Simulation summary

AsMn₂SbO₆ (R3m, #160) by DFT (LDA) => mean density of states in a window of roughly ±0.2 eV centred on EF 0.150 states/eV per atom, spin polarization near the Fermi level 100 %, largest single-site spin moment (m_max) 3.944 μ_B
paraelectric LN, (0001)-plane biaxial strain: +3%, cell clamped out of plane by DFT-PBEsol => calculated E_gap 2.35 eV; vs lab value: unstrained LiNbO3 (R3c): optical gap 3.78 eV (single crystal, indirect, non-reduced crystal, optical absorption)